Calculated properties

Calculations on monoclinic RbCl4F (space group #15) with r2SCAN+rVV10 shifted to the HSE06 gap yield a long-wavelength index of refraction of 1.80, an ε_∞ of 3.22, an index of refraction at 589 nm of 1.85, a birefringence Δn at long wavelengths of 0.460, a Δn(589 nm) of 0.531 and an Abbe number V_d of 19.

Calculations on filled skutterudite Ru4LaP12 with DFT (r2SCAN) yield a bare Drude plasma energy of 1.56 eV, a lowest plasmon energy of 18.28 eV, a solar absorptance of an opaque sample of 59 %, a visible light transmission (VLT) through a 10 nm film of 28 % and an average interband ε₂ between 800 and 2500 nm of 7.9.

With DFT (r2SCAN), we obtain for TlPmMo2O8 (space group P4/nnc) a splitting of the top two valence bands of 0.00 eV.

With DFT (r2SCAN), we obtain for YMg2Ag2Sn2 (space group R-3m) a bare Drude plasma energy of 4.42 eV, a lowest plasmon energy of 12.57 eV, a solar absorptance of an opaque sample of 48 %, a visible light transmission (VLT) through a 10 nm film of 20 %, a spectral width of the hyperbolic regime of 0.00 eV and an average interband ε₂ between 800 and 2500 nm of 12.

Calculations on triclinic BiBa2O4 (space group #1) with DFT (r2SCAN) yield an elastic modulus c24 of 0.1 GPa, an elastic modulus c25 of -0.2 GPa, an elastic modulus c26 of -0.1 GPa, an elastic modulus c34 of 0.9 GPa, an elastic modulus c35 of -0.3 GPa and an elastic modulus c36 of -0.8 GPa.

With r2SCAN+rVV10, we obtain for orthorhombic In2PbNaBr5 (space group #36) a d_NN(Na–Br) of 2.77 Å, a d_NN(Pb–Br) of 2.95 Å and a d_NN(In–Br) of 3.07 Å.

With r2SCAN+rVV10, we obtain for monoclinic ordered Ba0.2Ca0.8Te (space group #12) an E_hull of 26 meV atom⁻¹, a cohesive energy of 4.30 eV/atom, a mass per unit volume of 4.55 g cm⁻³ and a formation enthalpy with spin-orbit coupling of -1.930 eV/atom.

With DFT (r2SCAN), we obtain for rhombohedral ZrPbCa2O6 (space group #146) a per-atom electron population of the occupied Pb(6s) states of 1.0, a centre of gravity of the occupied Pb 6s states with respect to the top of the valence band of -6.61 eV, a per-atom electron population of the occupied Pb(6p) states of 0.9, a centre of gravity of the occupied Pb 6p states with respect to the top of the valence band of -3.04 eV, a per-atom electron population of the occupied Zr(4d) states of 1.8 and a centre of gravity of the occupied Zr 4d states with respect to the top of the valence band of -2.36 eV.